amorphous Al2O3 surface with an OH density of 7.2 nm⁻², reaction SiH3Cl → SiH3* + Cl*, 1.11 nm² cell by ωB97M-V//r2SCAN+rVV10 (remark: r2SCAN+rVV10 missed its lab check on barriers; a lower path may exist; one patch of a glass that a learned potential made; the slab has a lower form) => transition-state energy (relative to the separated reactants) 0.20 eV
clean W(110), reaction [CH2O]* + Mo(NtBu)2(NMe2)2 → NMe2* + [CH2O]Mo(NtBu)2(NMe2)* (Mo(NtBu)2(NMe2)2 = bis(tert-butylimido)bis(dimethylamido)molybdenum) at a full inhibitor layer of trimethoxy(propyl)silane (bound by Si(nPr)(OMe)3 → SiC5H13O2* + CH2O* + ½ H2; 2.0 per nm²), 1.48 nm² cell by r2SCAN+rVV10 (remark: not checked against measurements; an unconfirmed saddle) => transition-state energy (relative to the separated reactants) 1.60 eV, activation barrier (from the adsorbed state) 2.49 eV
hydroxylated monoclinic ZrO2(-111), with 4.5 bridging OH per nm², reaction O-[C5H13O2Si]* + MoO2Cl2 → O-MoO2Cl* + [C5H13O2Si]Cl* at a full inhibitor layer of trimethoxy(propyl)silane (bound by Si(nPr)(OMe)3 + H* → SiC5H13O2* + CH4O; 2.3 per nm²), less one molecule per cell,, 1.33 nm² cell by HSE06-D3(BJ)//r2SCAN+rVV10 (remark: not checked against measurements) => transition-state energy (relative to the separated reactants) -0.42 eV, activation barrier (from the adsorbed state) 2.27 eV, reaction energy (from the separated reactants to the adsorbed products) -1.61 eV
organosilicate glass (SiCOH) with two methyl groups to three Si (modelled as Si27C18O45H54), reaction Si-CH3 + H2O → Si-OH + CH4 of one molecule with one Si-CH3 bond, at one 1.84 Å bond picked as typical, with the attacked Si bonded to 3 O and 1 C, and the leaving C to 3 H and 1 Si at angles of 109°, 110° and 113° to the bond by r2SCAN on r2SCAN+rVV10 geometries (remark: barely checked against measurements; the glass is a bond-switching model; probably about 0.2 eV too low, to judge by coupled cluster on molecules) => transition-state energy (relative to the free gas and the empty glass) 1.88 eV, activation barrier (from the molecule's lowest state beside the bond) 2.12 eV
amorphous HfO2 with 6.7 OH per nm², reaction O-H* + Hf(MeCp)2Me(OMe) → O-Hf(MeCp)2(OMe)* + CH4 (Hf(MeCp)2Me(OMe) = methoxo(methyl)bis(methylcyclopentadienyl)hafnium) at a full inhibitor layer of acetylacetone (enol) (bound by Hacac + OH* → C5H7O2* + H2O; 3.3 per nm²), less one molecule per cell,, 1.19 nm² cell by rev-vdW-DF2//r2SCAN+rVV10 (remark: not checked against measurements; an unconfirmed saddle; one patch of a glass that a learned potential made) => transition-state energy (relative to the separated reactants) 1.21 eV, activation barrier (from the adsorbed state) 1.96 eV, shift of the transition-state energy by the inhibitor (inhibited less uninhibited surface, each at its best site) 1.61 eV
amorphous Si3N4 with 4.3 NH2 and 4.3 NH per nm², reaction [C4H8O]* + Mo(PhEt)2 → [C4H8O]Mo(PhEt)* + PhEt (Mo(PhEt)2 = bis(ethylbenzene)molybdenum) at a full inhibitor layer of butanal (bound by butanal → C4H8O*; 0.9 per nm²), 1.16 nm² cell by r2SCAN+rVV10 (remark: not checked against measurements; from a constrained structure, not a true saddle; its edge-sharing tetrahedra may be unusually reactive; one patch of a glass that a learned potential made; the slab has a lower form) => transition-state energy (relative to the separated reactants) 1.05 eV
OH-covered Cu2O(100) (5.6 bridging OH per nm²), a model for native Cu oxide, reaction Ru(tmm)(CO)3 → Ru(tmm)(CO)2* + CO (Ru(tmm)(CO)3 = tricarbonyl(trimethylenemethane)ruthenium) at a full inhibitor layer of 3-hexyne (bound by hexyne + H* → C6H11*; 2.8 per nm²), 1.43 nm² cell by r2SCAN+rVV10 (remark: not checked against measurements; a higher saddle may lie on the way; an unconfirmed saddle) => transition-state energy (relative to the separated reactants) 2.13 eV, activation barrier (from the adsorbed state) 2.65 eV, shift of the transition-state energy by the inhibitor (inhibited less uninhibited surface, each at its best site) 1.66 eV
clean Mo(110), reaction [C5H7O2]* + Mo(NMe2)4 → NMe2* + [C5H7O2]Mo(NMe2)3* (Mo(NMe2)4 = tetrakis(dimethylamido)molybdenum) at a full inhibitor layer of acetylacetone (enol) (bound by Hacac → C5H7O2* + ½ H2; 3.3 per nm²), 1.54 nm² cell by rev-vdW-DF2//r2SCAN+rVV10 (remark: not checked against measurements; from a constrained structure, not a true saddle) => transition-state energy (relative to the separated reactants) 4.11 eV, activation barrier (from the adsorbed state) 4.73 eV